Simulation summary

compound; space group; theory; result
YCo3Ge2; #191; r²SCAN; "mean Y Bader volume 14.7 Å³; mean Co Bader volume 13.8 Å³; mean Ge Bader volume 14.8 Å³"
Fe3CoNi6; #11; r²SCAN; "mean atoms-in-molecules (AIM) charge on Fe 0.42 e; mean atoms-in-molecules (AIM) charge on Co 0.08 e; mean atoms-in-molecules (AIM) charge on Ni -0.22 e"
ScFeP; P-62m; r²SCAN; "imaginary dielectric function ε2 (interband only) at 3 eV 13; imaginary dielectric function ε2 (interband only) at 5 eV 8.6"
CoSn2; #64; r²SCAN; D(EF) with spin-orbit interaction 0.34 per eV per atom
C10H14N8O4S2; P21/c; r2SCAN with spin–orbit coupling; r²SCAN energy gap with spin-orbit interaction 4.00 eV
CrMn4Co3; #123; r²SCAN; "unscreened intraband plasma energy 2.73 eV; minimum Drude plasma frequency over polarization directions 2.39 eV; lowest bulk plasmon energy 9.18 eV; absorptance averaged over the solar spectrum in the opaque limit 45 %; VLT (10 nm film) 20 %; bandwidth of hyperbolic dispersion 0.00 eV"
Nb4CTe5; #12; r²SCAN; "ħω_p 2.27 eV; rms Fermi velocity ⟨v_F²⟩^(1/2) 3.91 ×10⁵ m/s; ρ0λ product 40.7 ×10⁻¹⁶ Ω m²; minimum unscreened plasma frequency 1.75 eV; maximum plasma frequency 2.83 eV; figure of merit ρλ along the optimal transport axis 29.8 ×10⁻¹⁶ Ω m²"
Ba2Zn4In3Al; #115; r²SCAN; "real part of the dielectric constant at a wavelength of 633 nm -2.7; ε2 at 633 nm 20"